Computed values

According to ωB97M-V//ωB97X-D3(BJ), the gas-phase ion-pair formation e⁻ + SbCl2(NEtMe) → SbCl2⁻ + NEtMe⁺ (rearranged) + e⁻ (remark: not checked against measurements; a ground state's spin is unsure) has a thermochemical threshold Eth(0 K) of 5.66 eV. At the r²SCAN-D4//ωB97X-D3(BJ) level, the gas-phase dissociative ionization e⁻ + Y(NH2)(OEt)2 → Y(OEt)2⁺ + NH2 + 2 e⁻ (remark: not checked against measurements) shows a thermochemical threshold Eth(0 K) of 9.16 eV. According to PBE0-D3(BJ)//ωB97X-D3(BJ), the gas-phase ion-pair formation e⁻ + Ge(OH)(iPr-amd) → Ge(OH)⁺ + iPr-amd⁻ + e⁻ (iPr-amd: N,N'-diisopropylacetamidinato) (remark: not checked against measurements) has a thermochemical threshold Eth(0 K) of 8.82 eV. At the ωB97M-V//ωB97X-D3(BJ) level, the gas-phase dissociative ionization e⁻ + TiCl3(SMe) → TiCl3 + SMe⁺ (rearranged) + 2 e⁻ (remark: not checked against measurements; unsure, as CCSD(T) disagrees) shows a thermochemical threshold Eth(0 K) of 10.28 eV. According to ωB97M-V//ωB97X-D3(BJ), the gas-phase dissociative ionization e⁻ + S(NHMe)(NEtMe) → S(NEtMe) + NHMe⁺ (rearranged) + 2 e⁻ (remark: not checked against measurements) has a thermochemical threshold Eth(0 K) of 8.20 eV. At the ωB97M-V//ωB97X-D3(BJ) level, the gas-phase dissociative ionization e⁻ + MnCp(CO)(NH3) → Mn(CO)(NH3)⁺ + Cp + 2 e⁻ (remark: not checked against measurements; a ground state's spin is unsure) shows a thermochemical threshold Eth(0 K) of 8.65 eV. According to B2GP-PLYP-D3(BJ)//ωB97X-D3(BJ), the gas-phase channel e⁻ + YCl₃·C4H8O → YCl₂·C4H8O + Cl⁺ + 2 e⁻ (thf: tetrahydrofuran) (remark: not checked against measurements) has a thermochemical threshold Eth(0 K) of 18.59 eV. According to CCSD(T)//ωB97X-D3(BJ), the gas-phase dissociative ionization e⁻ + InCl3(OMe2) → InCl3 + Me2O⁺ + 2 e⁻ (remark: not checked against measurements) has a thermochemical threshold Eth(0 K) of 11.01 eV.